We ran r2SCAN+SOC on vanadium-site titanium in Cr3Si-type V3Ni (1 in 24) (remark: doubtful: it includes the strain energy of another functional's geometry) and found that its ΔE_sub is -0.10 eV.
We ran r2SCAN+SOC on tantalum-site vanadium in TaWMoP3 (space group R3) (1 in 4) and found that its ΔE_sub is 0.06 eV.
When ordered In0.625Ga0.375P0.625Sb0.375 (space group P1) is calculated with DFT (r2SCAN), the theoretical largest energy gap near the Fermi level is 0.259 eV and the theoretical ε(lowest unoccupied) − ε(highest occupied) is 0.259 eV.
We ran SevenNet-0 (machine-learned potential) on Sc5RuAl4 (space group P4/mmm) and found that its minimum optical phonon frequency ω_min at the Γ point (imaginary modes negative) is 58.56 cm-1.
When TiV2 (space group P63/mmc) is calculated with DFT (r2SCAN), the cell length a is 5.058 Å, the c lattice constant is 7.968 Å, the ρ is 5.634 g/cc, the average nearest-neighbor distance ⟨dNN⟩ is 2.597 Å and the minimum nearest-neighbour distance is 2.449 Å.
When the ScPtAgIn (110) surface (space group F-43m) (4.7 Å film) is calculated with hybrid DFT (HSE06), the mean density of states in a window of roughly ±0.2 eV centred on EF is 0.521 states/eV per atom.
When the neutral nickel vacancy in a sheet of NiTeS (36-atom cell, from the pure elements) is calculated with DFT (r2SCAN), the formation energy E_f is 1.14 eV.
When yttrium-site gadolinium (15-fold site) in Mn5Si3-type Y5Si3 (1 in 20) is calculated with hybrid DFT (HSE06) (remark: doubtful: it includes the strain energy of another functional's geometry), the ΔE_sub is 0.22 eV.
When Ti3Co2Pd2As4 (space group Pm) is calculated with DFT (PBEsol), the mean density of states in a window of roughly ±0.4 eV centred on EF is 0.671 states/eV per atom.
When ordered Cd0.75Hg0.25Se (space group Pmn21) is calculated with hybrid DFT (HSE06), the theoretical direct gap Eg,dir is 1.094 eV.
We ran DFT (PBEsol) on the neutral fluorine vacancy (site 2 of 2) in Ba2AgCuTe2F2 (space group P-4m2) (32-atom cell) and found that its net spin magnetization integrated over the cell is 1 Bohr magnetons and its largest local spin magnetic moment μ_spin is 0.034 Bohr magnetons.
We ran hybrid DFT (HSE06) on antimony-site germanium (5-fold site) in a sheet of InSb2S4F (1 in 8) (remark: doubtful) and found that its ionization energy is 5.94 eV.
We ran DFT (PBEsol) on SrPd3Ga (space group P4/nmm) and found that its mean atomic volume is 19.2 Å³/atom.
When the (11-20) surface of Sc3Zr (space group P-6m2) (6.5 Å film) is calculated with HISS, the theoretical E_gap is 0.00 eV.
We ran hybrid DFT (HSE06) on FrNa2P (space group Pmmn) and found that its theoretical direct gap Eg,dir is 0.694 eV.
When TiVInC (space group P63mc) is calculated with DFT (PBEsol), the mean density of states in a window of roughly ±0.2 eV centred on EF is 0.608 states/eV per atom.
We ran DFT (PBEsol) on CsCuSe4 (space group P212121) and found that its cell length a is 5.426 Å, its lattice parameter b is 8.738 Å and its c lattice constant is 14.14 Å.
When Pd2NiAu (space group R-3m) is calculated with DFT (r2SCAN), the magnetic moment is 0.39 μB per atom.
We ran HISS+SOC on the SnGeBi2Se5 (010) surface (space group Cm) (8.7 Å film) and found that its theoretical E_gap is 0.57 eV.
When germanium-site silicon in La10Ge3As3 (space group P-62m) (1 in 6) is calculated with DFT (PBEsol), the ΔE_sub is 0.38 eV.
We ran r2SCAN+rVV10 on RuAsSe (space group P21) and found that its mean atomic volume is 17.6 Å³/atom.
When Ta substituting for Np in NpSi2 (space group C2/c) (1 in 8) is calculated with hybrid DFT (HSE06), the mean density of states in a window of roughly ±0.4 eV centred on EF is 0.397 states/eV per atom, the spin polarisation of the electronic states near the Fermi level is -3.01 %, the net spin magnetization integrated over the cell is 4.184 Bohr magnetons and the largest local spin magnetic moment μ_spin is 3.550 Bohr magnetons.
When sulfur-site bismuth (site 1 of 3) in BeLa3AlS7 (space group P63) (1 in 28) is calculated with DFT (r2SCAN), the cell length a is 10.25 Å, the c lattice constant is 6.060 Å, the avg. dopant–NN distance is 2.389 Å and the volume change per atom is 2.169 %.
We ran DFT (LDA) on MgTiIrGa (space group F-43m) and found that its optical birefringence (extraordinary minus ordinary) is 0.000.
When the CaSc4Zn5 (110) surface (space group P4/mmm) (4.7 Å film) is calculated with hybrid DFT (HSE06) (remark: doubtful: it includes the strain energy of another functional's geometry), the surface energy per unit area is 1.27 J/m^2.
We ran TASK on a 2D sheet of HfMo2O8 (hafnium molybdate) and found that its E_vac − E_CBM is 5.01 eV.
When the (11-20) surface of SrZnSi (space group P63/mmc) (6.4 Å film) is calculated with r2SCAN+D3(BJ), the work function is 3.66 eV.
When the (010) surface of CsRbO2Cl (space group Cm) (4.9 Å film) is calculated with DFT (r2SCAN), the mean density of states in a window of roughly ±0.2 eV centred on EF is 2.062 states/eV per atom.
When the (100) surface of SrHN (space group Cmcm) (12.9 Å film) is calculated with DFT (r2SCAN), the theoretical E_gap is 1.19 eV.
When a (0001) thin film of Rh2Pd3 (about 11 Å thick ({111} on the underlying cubic axes), with Co for the outermost Rh) is calculated with PBEsol+SOC, the magnetic moment is 0.97 μB per atom.
We ran DFT (r2SCAN) on a neutral Y vacancy (next to 3 Bi and 3 P) in Y3PBi2 (space group P-3m1) (24-atom cell) and found that its mean density of states in a window of roughly ±0.4 eV centred on EF is 0.334 states/eV per atom.
We ran hybrid DFT (HSE06) on Ge substituting for Ga in Zr2Pt2GaBi (space group I-42d) (1 in 4) and found that its theoretical largest energy gap near the Fermi level is 1.200 eV and its theoretical ε(lowest unoccupied) − ε(highest occupied) is 0.000 eV.